DFT results

Compound  Space group  Case  Theory  Result
ScWN3  R-3  wavelength: 355, thickness: 2000, diameter: 80, bias: 5, gap: HSE06, bands: semilocal  AMSET (on r2SCAN's bands)  electron mobility in the photodiode 47.1 cm² V⁻¹ s⁻¹; μp in the photodiode 32.4 cm² V⁻¹ s⁻¹
(001) Hf1 S3 Sn1 surface  Pnma  -  r2SCAN+rVV10  IP 5.70 eV
Dy2 Pb1 Pd2  P4/mbm  -  phonons alone in r2SCAN, at 300 K  electron MFP at 300 K from r²SCAN 6.3 nm
In3SeS3  I-43m  (211) surface  r²SCAN  specific surface energy 0.27 J m⁻²